Calculations on trigonal MoN3TcW3 (P3m1, No. 156) with r2SCAN yield a shear modulus of 185.5 GPa and a Young's modulus of 476 GPa.

Calculations on tetragonal CsI6Pa (I4_1, No. 80) with PBE yield a density of 3.01 g/cm³, an energy above competing phases of -35 meV/atom and a cohesive energy of 3.08 eV/atom.

Calculations on hexagonal BFeTa (P-62m, No. 189) with r2SCAN (remark: the magnetic order is undecided) yield a magnetic moment of 0.00 μB per atom.

In the lab, BF4Na (ferruccite, Cmcm) shows a density of 2.511 g/cm³ (calculated from unit cell, X-ray density). With r2SCAN, we obtain for hexagonal BF4Na (P6_222, No. 180) a density of 2.23 g/cm³, an energy above competing phases of 10 meV/atom and a cohesive energy of 4.97 eV/atom.

Calculations on Mn2Se3 (P-6m2) with r2SCAN yield a density of 5.04 g/cm³, an energy above competing phases of 69 meV/atom, a cohesive energy of 3.52 eV/atom and a states at Fermi level of 0.44 per eV per atom.

With r2SCAN, we obtain for monoclinic CdO7S2 (P2_1/c, No. 14) a computed band gap of 5.05 eV.

Calculations on Ti2PS (P63/mmc) with PBE yield a bulk modulus of 128 GPa.

Calculations on EuHfO3 (Pnma) with r2SCAN yield a density of 9.30 g/cm³, an energy above competing phases of -51 meV/atom and a cohesive energy of 7.03 eV/atom.